First-principles data

When trigonal MnClF in P3m1, No. 156 is calculated with r2SCAN+rVV10, the density is 3.61 g cm⁻³ and the cohesive energy of the solid is 4.08 eV per atom.
When orthorhombic AgNbSe3 in Cmcm, No. 63 is calculated with r²SCAN, the density is 6.78 g cm⁻³, the signed distance to the hull of all other phases (positive above) is 33 meV/atom, the cohesive energy of the solid is 4.02 eV per atom and the N(EF) is 0.05 per eV per atom.